Simulation summary

Crystal, Symmetry, System, Functional, Remark, Result
zincblende BN, -, "substitutional vanadium on the boron site, spin magnetic moments of 2 and 3 μB in charge states 0 and -1, respectively", DD-r²SCAN, -, "generalized coordinate change ΔQ, charge states 0/-1 0.85 amu^½ Å; largest single-atom relaxation between charge states 0 and -1 0.11 angstrom"
adsorbate-free Ru(0001), -, "band of the bend of CH bonded to two C (mixed with the bend of CH bonded to two C and Ru; one mode per cell) at the reacting site before the step C5H5* + H* → CpH (earlier: CpH dissociates at a bond to H), supercell cross-section 1.0 nm²", r²SCAN+rVV10, not checked against measurements, IR intensity per cell from the dynamic dipole normal to the surface 0.3 km/mol
Na/Ni(100) (single adatom), -, -, RPBE, the same calculation in r2SCAN+rVV10 missed its lab check on metal adatoms, "adatom adsorption energy, E_ads = E(slab+atom) − E(slab) − E(atom) -1.998 eV"
adsorbate-free Rh(111), -, "C atom (in CH3; bonded to 3 H, and to Rh of the surface) of the adsorbed product of the step SiMe3* → SiMe2* + Me* (earlier: SiMe3(NMe2) dissociates at its bond to NMe2), surface concentration Γ = 1.01 nm⁻²", RPBE ΔSCF on r²SCAN+rVV10 geometries, not checked against measurements; the product may have lower forms, "core-level C 1s binding-energy shift (relative to C bonded to 3 H and Si in gaseous SiMe3(NMe2), after adding the adsorbate-free surface's work function) -1.77 eV"
zinc-blende GaAs, F-43m, "interstitial Pt, charge +1, spin 1/2, about C1 symmetry, nucleus: Ga with 4 As at 2.41 to 2.75 Å and 1 Pt at 2.49 Å, 2.75 Å from the atom with the most spin", DD-PBE0 on HSE06 geometries, -, integrated spin magnetization in the atom's Voronoi volume 0.008 electrons
SiBrI3 adsorbed on Si-terminated Mo5Si3(110), -, -, rev-vdW-DF2, this method missed its lab check, "adsorption energy, with more negative values meaning stronger binding -2.60 eV; E_f (vs. HBr(g), SiH4(g), HI(g), H2(g)) -5.34 eV"
Ge, -, "phosphorus–silicon defect pair (PGe–SiGe), at the measured lattice, charge +1, C3v symmetry, atom: the defect's Si, with 1 P and 3 Ge as neighbours", DFT (r2SCAN), -, "highest single-atom vibrational wavenumber with all other atoms frozen 347 cm^-1; second-highest vibrational wavenumber from the single-atom partial Hessian (all other atoms frozen) 347 cm^-1; ν̃_E (softest axis, all other atoms fixed) 320 cm^-1"
FE Hf0.5Zr0.5O2(001) (Pca2_1) between Si-terminated CoSi2(001) plates with no voltage across them, -, "8 cation planes thick, ordered alloy, fluorite-type CoSi2 strained to fit the film, abrupt single-domain model, polarization counted from cubic fluorite, with 1 O added for each outermost cation at its top interface, polarized away from the top interface, planes counted from the interface that the polarization points away from", r²SCAN+rVV10, not checked against measurements; the electrode is strained by up to 5.1%, out-of-plane polar cation–anion displacement in cation layer 7 0.29 angstrom